[r²SCAN] rhombohedral YOF, interstitial Au (Au_i) diffusion, singly negative (remark: In r2SCAN a form with the displaced host atom further from the guest, or the host further rearranged, lies up to 0.4 eV below the lowest compact form): migration energy for two-dimensional diffusion in the (0 0 1) plane = 0.59 eV, upper bound to the energy barrier for migration in three dimensions = 2.14 eV
[r2SCAN with HSE06 band edges] β-K2CO3 [C2/c], interstitial H, in the growth that favours it most: energy of defect formation with the Fermi level at the gap centre = 1.57 eV
[r2SCAN with HSE06 band edges] CaIrO3-type MgGeO3, Al_Ge center (remark: further charges may be stable): no. of unpaired electrons for defect charge 0 = 1, no. of unpaired electrons for defect charge -1 = 0.00
[r2SCAN+rVV10] (0001)-oriented Y3C2 surface [P-3m1], terminated by Y over C: cleavage energy per unit area = 83.2 meV Å⁻², direction-averaged surface stress (tensile positive) = -0.2 N/m
[r2SCAN with HSE06 band edges] Al3SmPb2O8 [Pn-3m], Si_Al center, under the most favorable growth conditions for the defect (remark: further charges may be stable; The perfect crystal gains by a distortion that a defect or a carrier set off in another calculation, so it is probably unstable at 0 K, and these numbers are for the undistorted form): E_f(q = +1, EF = E_VBM) = -2.76 eV, E_f(q = -1, EF = E_VBM) = 5.21 eV
[r2SCAN with HSE06 band edges] Li4SeO5 [C2/c], O_i center: no. of unpaired electrons for defect charge +2 = 0.00, no. of unpaired electrons for defect charge +1 = 1, no. of unpaired electrons for defect charge 0 = 0.00, no. of unpaired electrons for defect charge -1 = 1, no. of unpaired electrons for defect charge -2 = 0.00
[HSE] (100)-oriented CuNa2KO2 surface [I4mm], terminated by CuNa2KO2 over CuNa2KO2, from the bulk band edges: CBM depth below vacuum = 0.61 eV
[r²SCAN] V3Te4 [C2/m], Vac_Te^{×} center, 4i, frac. coords. 0.11 0 0.45, μ_Te at the Te-rich limit: formation enthalpy = 2.51 eV
[r²SCAN] zinc blende BAs, interstitial Au (Au_i) diffusion, singly negative (remark: this method missed its lab check): barrier height for (1 1 -1) in-plane migration = 1.71 eV
[HSE] chalcopyrite AgInS2 [I-42d], Ag vacancy: (0/1-) CTL above the VBM = 0.08 eV, (0/1-) CTL below the CBM = 1.45 eV
[r2SCAN+U] (103)-oriented NiMg2O3 surface [Immm], terminated by NiMg2O3 over NiMg2O3: unoccupied surface-state position below the conduction band edge = 0.72 eV, direction-averaged surface stress (tensile positive) = 3.5 N/m
[r2SCAN+rVV10] (010)-oriented C13H13AgN4O3S surface [P-1], terminated by H over 2 H and C: direction-averaged surface stress (tensile positive) = 0.1 N/m